A loss peak (mostly the C-H stretch of CH3 bonded to N; the lower in wavenumber of 2 such) in the infrared difference spectrum (after less before, reacting groups only, field normal to the surface, 20 cm-1 line width) of the step NMe2* → NMe* + CH3* (earlier: NMe2 is adsorbed alone) on clean Mo(110) surface (1.1 nm² cell) was studied in r²SCAN+rVV10 (remark: such values missed their lab check in r2SCAN+rVV10; the product may have lower forms), where its harmonic frequency equals 2866 cm^-1.
Within r²SCAN-D4//ωB97X-D3(BJ), the gas-phase ion-pair formation e⁻ + WCl5(NHtBu) → WCl5⁻ + NHtBu⁺ (rearranged) + e⁻ (remark: not checked against measurements) is found to have a thermodynamic threshold (T = 0 K) of 4.16 eV.
A Cl atom (in CH3Cl2Si; bonded to Si, and to Ti of the surface; one of 2 alike) of reacted SiMeCl3 (split into CH3Cl2Si (on Si and Ti) and Cl (on Ti)) on clean C54-TiSi2(001) (coverage 0.64 per nm²) was studied in r²SCAN+rVV10 (remark: the thin slab distorts; the surface is metastable, as it has a lower form; other products may be lower), where its d(Cl–Si) equals 2.18 Å, its Cl–Ti bond length to the surface equals 2.61 Å and its height h above the top non-H atom of the adsorbate-free slab equals 2.6 Å.
Within PBEsol on HSE06 geometries, C on Si's site with added H (charge 0; spin moment 1 μB; 3.7 Å into the Si from the interface; nearest its centre are C at 0.6 Å, H at 0.6 Å and Si at 2.1 Å) in a stack of SiO2 on (001)-oriented Si (remark: atoms' shifts narrowly missed their lab check; one small model of the interface) is found to have a defect-induced initial-state Si 2p core-level shift for one atom 2.1 Å from the defect center of 0.32 eV, a defect-induced initial-state Si 2p binding-energy shift for one atom 2.2 Å from the defect center (lower-valued of 2 site types at that distance) of 0.32 eV, a defect-induced chemical shift of the silicon 2p binding energy (initial state, one atom, higher-valued of 2 environments at 2.2 Å from the defect centre) of 0.42 eV, a defect-induced initial-state Si 2p core-level shift for one atom 2.9 Å from the defect center of -0.02 eV, a defect-induced initial-state Si 2p core-level shift for one atom 3.6 Å from the defect center of 0.03 eV and a mean defect-induced chemical shift of the silicon 2p binding energy (initial state, 2 atoms, lower-valued of 2 environments at 3.7 Å from the defect centre) of 0.03 eV.
O on As's site next to Te on As's site in zinc-blende GaAs (space group F-43m) (charge +1, spin 1/2, about C1 symmetry, nucleus: Ga with 3 As at 2.46 Å, with the most spin) was studied in hybrid DFT (HSE06) (remark: this charge is never the stable one; the isotropic part lacks core polarization), where its isotropic hyperfine parameter a(⁶⁹Ga) equals 1653 MHz and its dipolar hyperfine coupling T(⁶⁹Ga) (A∥ = A_iso + 2T) equals 74.7 MHz.
Within DD-r²SCAN, vanadium (V, which isn't a vacancy) on Al's site in zinc-blende AlAs (space group F-43m) (net spin 2 μB at charge 0 and 3 μB at charge -1) (remark: such barriers missed their lab check, and real ones can be far lower) is found to have a Marcus electron-capture barrier, q = 0 of 0.16 eV.
MoCl5/monolayer WSe2, freestanding (coverage 0.66 per nm², intact) was studied in rev-vdW-DF2//r²SCAN+rVV10 (remark: not checked against measurements; the gap nearly closes, so it's sensitive to the cell and method), where its E_ads (negative for stable adsorption) equals -0.54 eV.
the reaction Ru(acac)2(CO)2* → Ru(acac)2(CO)* + CO* on Ru(10-15) precovered with 5.9 CO per nm² (1.69 nm² cell, acac: acetylacetonate) was studied in r²SCAN+rVV10//rev-vdW-DF2 (remark: the same calculation in rev-vdW-DF2 missed its lab check on clean surfaces' barriers), where its forward barrier Ea,fwd, referenced to the adsorbed reactant equals 0.01 eV.
Within DFT (r2SCAN), Ti2AlN (space group P63/mmc) (MAX-phase structure, in tension along [2-1-10], other stresses relaxed) (remark: not checked against measurements; in r2SCAN an instability sets in before the peak) is found to have an engineering strain at the peak of the tensile stress–strain curve of 25 %.
The reaction Al-O-H* + AlMe3 → Al-O-AlMe2* + CH4 (next cycle's ligand exchange; following O-H* + AlMe3 → O-AlMe2* + CH4 and then O-AlMe2* + H2O → O-AlMe(OH)* + CH4 and then O-AlMe(OH)* + H2O → O-Al(OH)2* + CH4; the grafted Al is bonded to one O and one OH of the surface) on α-cristobalite SiO2(101) slab with 4.9 single Si–OH groups per square nanometer of surface (1.63 nm² cell) was studied in r²SCAN+rVV10 (remark: the reference surface relaxed to a lower form; the starting fragment isn't quite the equation's; charges from the smooth valence density), where its Bader partial charge q of the Al reaction center in the transition state equals 2.33 e and its Bader partial charge q of the C reaction center in the transition state equals -0.63 e.
Cr migration by the interstitial mechanism in NiSi (space group Pnma) (axes b < a < c) was studied in DFT (r2SCAN), where its Bader charge of Cr in the lowest-energy configuration equals 0.59 e, its magnetic moment of Cr in the lowest-energy state equals 1.97 μ_B, its defect relaxation volume in the ground state equals 16.6 Å3, its closest Cr-Si contact in the lowest-energy structure equals 2.36 Å and its closest Cr-Ni contact in the lowest-energy structure equals 2.48 Å.
Within harmonic transition-state theory on rev-vdW-DF2, the reaction RuO4* → RuO3* + O* on Ru/Si-terminated CsCl-type RuSi(110) precovered with 6.2 Cl per nm² (0.97 nm² cell) (remark: this method missed its lab check on clean surfaces' barriers; the surface itself rearranges; the layer rearranges into a higher form than its reference, and a lower one may exist; the saddle has no imaginary mode on a rigid slab; the search may have missed a lower arrangement of the layer; may be too fast, as any rise to the separated fragments isn't counted) is found to have a lg(k_fwd/s⁻¹) at 200 °C of 11.0, a lg(k_fwd/s⁻¹) at 300 °C of 11.4 and a lg(k_fwd/s⁻¹) at 400 °C of 11.6.